Calculated properties

initially bare CoSi2(111), ending in a Si-Co-Si trilayer, after adsorbing 16.4 F per nm², 1.10 nm² cell
functional: r2SCAN+rVV10
remark: a rebuilt layer, which a real surface needn't reach; from a provisional projection; r2SCAN+rVV10's magnetism here may be an artefact
avg. ICOHP (Co–Si back bonds, intact), before modification, surface Co binding 2 added F: -1.95 eV
bond-averaged ICOHP for intact back bonds from surface Co with 2 added F to neighboring Si, after modification: -2.34 eV

an isolated pair of neutral Cl and Ni atoms, lowest electronic state found, relative to the separate atoms
functional: scalar-relativistic ωB97M-V
remark: not checked against measurements
interaction energy ΔE_int at 0.2 Å: 9026.8 eV
interaction energy ΔE_int at 0.25 Å: 5637.7 eV
interaction energy ΔE_int at 0.3 Å: 3667.3 eV
interaction energy ΔE_int at 0.35 Å: 2454.6 eV
interaction energy ΔE_int at 0.4 Å: 1703.2 eV
interaction energy ΔE_int at 0.45 Å: 1226.1 eV

gaseous Ru(Me-amd)2(CO)2⁺, doublet, cation of: dicarbonylbis(N,N'-dimethylacetamidinato)ruthenium
functional: ωB97X-D3(BJ)
zero point energy (ZPE): 7.677 eV

a-InGaZnO (In:Ga:Zn = 1:2:1), O atom (bonded to 1 In, 2 Ga and 1 Zn; 3.87 Å from the defect) at an O vacancy (charge +2; the missing O was bonded to 1 In, 1 Ga and 1 Zn; nearest metals Zn at 2.1 Å, Ga at 2.7 Å, In at 2.9 Å, Zn at 3.4 Å and Ga at 3.5 Å)
functional: HSE06 on r2SCAN geometries
remark: such values missed their lab check; a learned potential made the glass; includes a lasting rearrangement of the glass
¹⁷O NMR quadrupolar coupling parameter C_Q: 4.78 MHz

a-InGaZnO (In:Ga:Zn = 2:1:1), In atom (bonded to 5 O at 2.05 to 2.17 Å), defect-free, quenched sample 1
functional: r²SCAN
remark: such values missed their lab check, which had only other elements; a learned potential made the glass
¹¹⁵In NMR quadrupolar coupling parameter C_Q: 252 MHz
EFG asymmetry parameter η: 0.87

pristine copper (111) substrate, N atom (bonded to 2 C, and to Cu of the surface) of intact adsorbed imidazole, coverage 1.14 per nm²
functional: RPBE ΔSCF on r2SCAN+rVV10 geometries
remark: its lab check passed, but had no case like this; the hole is probably overscreened in this small cell
N 1s core-level binding energy (CLBE, Fermi-level reference, aligned to one measured peak): 399.65 eV

ZnTe [F-43m], four-layer hexagonal inclusion on (111), both faces together
functional: HSE06 on r2SCAN geometries
electron potential energy discontinuity at the fault, positive if higher on the cation-face side: -0.028 eV

alpha-Al2O3 [R-3c], Cu interstitial defect, charge 0, spin 1/2, about C1 symmetry, nucleus: Al with 5 O at 1.79 to 2.21 Å and 1 Cu at 2.12 Å, with the most spin
functional: HSE06
remark: this charge is never the stable one; the isotropic part lacks core polarization
²⁷Al isotropic hyperfine coupling constant: 1170 MHz
b(²⁷Al) = (A_∥ − A_iso)/2: 30.0 MHz

RuF5 + B → RuF4 + BF reaction with all species adsorbed on Ru(0001)
functional: harmonic transition-state theory on optB88-vdW//rev-vdW-DF2
remark: the same calculation in rev-vdW-DF2 missed its lab check on barriers; further bonds break past the saddle
log10 of the site-normalized forward rate constant in s⁻¹ at unit coverages, 200 °C: 5.6
log10 of the site-normalized forward rate constant in s⁻¹ at unit coverages, 300 °C: 6.8
log10 of the site-normalized forward rate constant in s⁻¹ at unit coverages, 400 °C: 7.7
log10 of the reverse rate constant in s⁻¹ at 300 °C, per site at unit coverages: -9.5

gas-phase dissociation Co(NMe2)2⁻ → Co(NMe2)⁻ + NMe2
functional: ωB97M-V//ωB97X-D3(BJ)
remark: not checked against measurements
dissociation energy D_0: 3.11 eV

diamond cubic Si, N–O complex (N_Si–O_i), charge 0, C1 symmetry
functional: r²SCAN
average distance between the defect O and its 2 neighbouring Si atoms in a supercell of 64 lattice sites sampled at a single k-point: 1.629 angstrom
average distance between the defect N and its 3 neighbouring Si atoms in a supercell of 64 lattice sites sampled at a single k-point: 1.824 angstrom
total spin magnetic moment: 1 μ_B

monoclinic HfO2, Nb–vacancy complex (Nb_Hf–Vac_O), on the O site with 3 Hf neighbours at a mean 2.08 Å, net spin 1 μB at charge +2 and 0 μB at charge +1
functional: HSE06
remark: a lower electronic state was found; such values missed their lab check
full width at half maximum of the emission band at 0 K for electron capture at charge +2: 0.46 eV